Simulation summary

At the r2SCAN+rVV10 level, a C atom (bonded to H, N and 2 C; C-N 1.44 Å, C-C 1.52 Å) of intact adsorbed SiH3(NiPr2) on adsorbate-free Ru(0001) (adsorbed at an areal density of 0.99/nm²) (remark: at best metastable, as a reacted form is lower) shows a length of the C–H bond of 1.17 Å and a height along the surface normal, measured from the adsorbate-free slab's topmost heavy atom of 3.1 Å. At the r2SCAN+rVV10 level, a C atom (in a molecule with no bond to the surface; bonded to 3 H and C; one of 2 alike) of intact adsorbed iPrOH on a-SiO2 (4.1 OH/nm²) (adsorbed at an areal density of 0.69/nm²) (remark: one small patch, and a learned potential made the glass; the surface is metastable, as it has a lower form) shows a length of the C–H bond of 1.09 Å, a bonded C–C distance of 1.52 Å and a height along the surface normal, measured from the adsorbate-free slab's topmost heavy atom of -0.5 Å. At the r2SCAN+rVV10 level, a C atom (in C8H10O2Ru; bonded to 3 H and C; one of 2 alike) of the adsorbed product of the step Ru(dmbd)(CO)3 → Ru(dmbd)(CO)2* + CO* (dmbd = 2,3-dimethylbutadiene) on bare Mo(110) (coverage 0.89 per nm²) (remark: the product may have lower forms) shows a length of the C–H bond of 1.09 Å, a bonded C–C distance of 1.50 Å and a height along the surface normal, measured from the adsorbate-free slab's topmost heavy atom of 4.3 Å. According to r2SCAN+rVV10, a C atom (bonded to 3 H and N; one of 4 alike) of intact adsorbed SiMe2(NMe2)2 on a-Al2O3 (7.2 OH/nm²) (adsorbed at an areal density of 0.90/nm²) (remark: one small patch, and a learned potential made the glass; the surface is metastable, as it has a lower form) has a length of the C–H bond of 1.09 Å, a length of the C–N bond of 1.50 Å and a height along the surface normal, measured from the adsorbate-free slab's topmost heavy atom of 0.7 Å. At the r2SCAN+rVV10 level, a C atom (bonded to H and 2 C, and to Ir of the surface; one of 2 alike) of intact adsorbed pyrrole on adsorbate-free Ir(111) (adsorbed at an areal density of 0.98/nm²) shows a length of the C–H bond of 1.08 Å, a length of the shortest carbon–carbon bond of 1.43 Å, an upper end of the C–C bond-length range of 1.48 Å, an interatomic distance of the C-Ir bond (adsorbate to substrate) of 2.17 Å and a height along the surface normal, measured from the adsorbate-free slab's topmost heavy atom of 2.2 Å. At the r2SCAN+rVV10 level, a C atom (in CH3; bonded to 3 H, and to Si of the surface; one of 2 alike) of reacted InMe3 (split into CH3In (on Si) and 2 × CH3 (on Si)) on H–Si(100)(2×1) with one Si–H bond per dimer atom (adsorbed at an areal density of 0.85/nm²) (remark: other products may be lower) shows a length of the C–H bond of 1.09 Å, an interatomic distance of the C-Si bond (adsorbate to substrate) of 1.87 Å and a height along the surface normal, measured from the adsorbate-free slab's topmost heavy atom of 2.8 Å. At the r2SCAN+rVV10 level, a C atom (bonded to H, O and C) of intact adsorbed benzaldehyde on a-HfO2 (6.7 OH/nm²) (adsorbed at an areal density of 0.84/nm²) (remark: one small patch, and a learned potential made the glass) shows a length of the C–H bond of 1.10 Å, a length of the C–O bond of 1.23 Å, a bonded C–C distance of 1.45 Å and a height along the surface normal, measured from the adsorbate-free slab's topmost heavy atom of -1.2 Å.